Simulation summary

Q: What does r2SCAN+rVV10 give for Ba2PdAuBi2 (space group P-6m2, no. 187)?
A: The ε′(633 nm) is 1.4 and the ε2 at 633 nm is 15.

Q: What does r²SCAN give for Ca3Ga2Ge3 (space group Cmcm)?
A: The ε′(633 nm) is 9.1 and the ε2 at 633 nm is 15.

Task: estimate the r2SCAN+rVV10 result for Ag3Br3F (space group Cmcm, no. 63).
Answer: ε′(633 nm) 1.5 and ε2 at 633 nm 0.90

Task: estimate the r²SCAN result for VIr2Zn (space group P4/mmm, no. 123).
Answer: ε′(633 nm) -4.2 and ε2 at 633 nm 28

Task: estimate the r²SCAN result for LaRh4Ga6 (space group P-6m2, no. 187).
Answer: ε′(633 nm) -6.3 and ε2 at 633 nm 20

Task: estimate the r²SCAN result for V5Mo4Mn (space group P4/mmm, no. 123).
Answer: ε′(633 nm) -0.16 and ε2 at 633 nm 28

Task: estimate the r²SCAN result for Mg2Ga2Al3 (space group C2/m, no. 12).
Answer: ε′(633 nm) -15 and ε2 at 633 nm 46

Task: estimate the r²SCAN result for Mg4Ag2Au (space group R-3m, no. 166).
Answer: ε′(633 nm) -17 and ε2 at 633 nm 16

Task: estimate the r²SCAN result for ScZrRhCu (space group F-43m, no. 216).
Answer: ε′(633 nm) -1.6 and ε2 at 633 nm 11

Task: estimate the r²SCAN result for La3Zn2Al9 (space group Immm).
Answer: ε′(633 nm) -3.6 and ε2 at 633 nm 28

Task: estimate the r²SCAN result for VRhH (space group P4/mmm, no. 123).
Answer: ε′(633 nm) -5.7 and ε2 at 633 nm 37

Q: What does r²SCAN give for Ti (space group Fmmm)?
A: The ε′(633 nm) is -1.3 and the ε2 at 633 nm is 12.

Q: What does r²SCAN give for Ti6TaMo2 (space group C2/m, no. 12)?
A: The ε′(633 nm) is -1.5 and the ε2 at 633 nm is 22.

Task: estimate the r²SCAN result for La2Ag3Ga4Al (space group P-4m2, no. 115).
Answer: ε′(633 nm) -5.4 and ε2 at 633 nm 17

Task: estimate the r²SCAN result for Sr2IrAl2 (space group R-3m, no. 166).
Answer: ε′(633 nm) -5.8 and ε2 at 633 nm 8.6

Task: estimate the r²SCAN result for Ag2AuIn (space group I4/mmm, no. 139).
Answer: ε′(633 nm) -22 and ε2 at 633 nm 16

Q: What does r²SCAN give for Hf2RhGe2 (space group C2/m)?
A: The ε′(633 nm) is 8.7 and the ε2 at 633 nm is 21.

Task: estimate the r²SCAN result for Pd5InSi (space group P4/mmm, no. 123).
Answer: ε′(633 nm) -7.4 and ε2 at 633 nm 28

Q: What does r²SCAN give for Sr2Pd6AlAs (space group R-3m, no. 166)?
A: The ε′(633 nm) is 0.03 and the ε2 at 633 nm is 16.

Q: What does r²SCAN give for ZrRhPtCu (space group Pmmm, no. 47)?
A: The ε′(633 nm) is 26 and the ε2 at 633 nm is 40.

Q: What does r²SCAN give for Sc6GeP2Te3 (space group C2/m)?
A: The ε′(633 nm) is 6.6 and the ε2 at 633 nm is 12.

Q: What does r²SCAN give for Sc4PdPt2Au (space group R-3m, no. 166)?
A: The ε′(633 nm) is -5.6 and the ε2 at 633 nm is 6.2.

Q: What does r²SCAN give for MoPt (space group Amm2, no. 38)?
A: The ε′(633 nm) is 7.2 and the ε2 at 633 nm is 39.

Q: What does r²SCAN give for PtCuAl2 (space group Fm-3m)?
A: The ε′(633 nm) is 1.5 and the ε2 at 633 nm is 18.